Computed values

bare W(110), reaction AlMe3 → C3H8Al* + H* (by C-H scission; AlMe3 = trimethylaluminium) at a full inhibitor layer of (dimethylamino)trimethylsilane (bound by SiMe3(NMe2) → SiC5H14N* + ½ H2; 2.0 per nm²), 1.48 nm² cell
functional: r2SCAN+rVV10
remark: other bonds change too
Bader net atomic charge of the reacting W at the saddle point: -0.01 e
Bader net atomic charge of the reacting C at the saddle point: -0.99 e
Bader net atomic charge of the reacting H at the saddle point: -0.10 e

bare tetragonal W2N(001), of the β-Mo2N type, reaction SiMe3(NMe2) → SiMe3* + NMe2* (SiMe3(NMe2) = (dimethylamino)trimethylsilane), 1.46 nm² cell
functional: r2SCAN+rVV10
remark: a structure isn't fully relaxed; the slab has a lower form
Bader net atomic charge of the reacting W at the saddle point: 0.94 e
Bader net atomic charge of the reacting Si at the saddle point: 2.59 e
Bader net atomic charge of the reacting N at the saddle point: -1.39 e

OH-terminated a-WO3 (4.1 OH/nm²) as a model for tungsten native oxide, reaction RuO4 → RuO4 (which only trades O with the surface, and is left with no bond to it), 1.46 nm² cell
functional: r2SCAN+rVV10
remark: one patch of a glass that a learned potential made; the saddle covers only part of the step; the saddle may be that of another motion
Bader net atomic charge of the reacting W at the saddle point: 3.08 e
Bader net atomic charge of the reacting Ru at the saddle point: 2.43 e

amorphous SiO2 with an areal OH density of 4.1 groups/nm², reaction O-H* + O-WCl4* → (O)2WCl3* + HCl (later ligand exchange; following O-H* + WCl5 → O-WCl4* + HCl; the grafted W is bonded to one O and one OH of the surface), 1.45 nm² cell
functional: r2SCAN+rVV10
remark: one patch of a glass that a learned potential made
Bader net atomic charge on the reacting W atom, transition state: 2.56 e
Bader net atomic charge on the reacting Cl atom, transition state: -0.51 e